compound, symmetry, case, method, result
Pd4Co2Si3, Amm2, spins ferromagnetic, PW91, N(E) within ~0.2 eV of EF 0.582 states/eV per atom; spin polarization near EF -22.74 %; largest local magnetic moment (spin contribution) 0.405 μB
HfZrN2, No. 12, -3.6% uniaxial strain parallel to [010], PW91, N(E) within ~0.2 eV of EF 0.304 states/eV per atom
Ag6ZnSn, No. 25, -, PBEsol+SOC, N(E) within ~0.2 eV of EF 0.335 states/eV per atom
AlSb, Pmmn, -, DFT-PBE, N(E) within ~0.2 eV of EF 0.495 states/eV per atom; average electron speed at the Fermi level 7.269 10⁵ m/s
ZrRuSi, No. 189, -, WC, N(E) within ~0.2 eV of EF 0.462 states/eV per atom
TaRu3C4, Cmmm, -, DFT-PBEsol, N(E) within ~0.2 eV of EF 0.649 states/eV per atom
FePtNi6, Pmm2, "+2% biaxial strain in the (010) plane, other dimensions held", DFT-PBEsol, "N(E) within ~0.2 eV of EF 1.315 states/eV per atom; spin polarization near EF -70.92 %; largest local magnetic moment (spin contribution) 2.920 μB; average in-plane normal stress (+ tensile, − compressive) 9.357 GPa"
CuGaS2, No. 156, biaxially strained by -3% in the (0001) plane, DFT-PBE, "N(E) within ~0.2 eV of EF 0.107 states/eV per atom; average in-plane normal stress (+ tensile, − compressive) -4.364 GPa"
BaTaO3, Pm-3m, -, WC, N(E) within ~0.2 eV of EF 0.230 states/eV per atom
NbWS4, No. 8, -, PBEsol+SOC, N(E) within ~0.2 eV of EF 0.455 states/eV per atom
SnZnTiTe4, No. 160, -, vdW-DF-C09, N(E) within ~0.2 eV of EF 0.397 states/eV per atom; spin polarization near EF 45.20 %; largest local magnetic moment (spin contribution) 0.214 μB
GePbCSn, No. 156, -, DFT (r2SCAN), N(E) within ~0.2 eV of EF 0.241 states/eV per atom